First-principles data

Task: estimate the MS0 result for GaAl5As4Sb2 (P3m1) (remark: doubtful: the gap is so narrow that the bands may be inverted).
Answer: hole mass (harmonic mean over directions) 0.264 m_e

Task: estimate the mBEEF result for C2H6Hg (P2_1/c, no. 14) (using the C2H6Zn cell parameters) (remark: doubtful).
Answer: hole mass (harmonic mean over directions) 1.434 m_e

Task: estimate the r2SCAN meta-GGA result for NaIn2Cl3 (Immm, no. 71).
Answer: hole mass (harmonic mean over directions) 0.634 m_e

Q: What does DFT-LDA give for Ag3HfF7 (R3m, no. 160) (remark: doubtful)?
A: The hole mass (harmonic mean over directions) is 3.732 m_e.

Task: estimate the rVV10 result for C2HCl5 (Pnma).
Answer: hole mass (harmonic mean over directions) 3.122 m_e

Task: estimate the r²SCAN+D3(BJ) result for beta-TeO2 (Pbca) (at 6 GPa) (remark: doubtful).
Answer: hole mass (harmonic mean over directions) 0.763 m_e

Q: What does HSE06 hybrid DFT give for CsTlVF2Br4 (I-4m2, no. 119) (remark: doubtful)?
A: The hole mass (harmonic mean over directions) is 1.369 m_e.

Task: estimate the GGA-PBEsol result for Li4HF3 (Pm-3m).
Answer: hole mass (harmonic mean over directions) 1.943 m_e, shear modulus (Hill average) 48.77 GPa, Young's modulus (Hill average) 115.9 GPa, elastic constant C11 112.6 GPa and elastic constant C12 36.73 GPa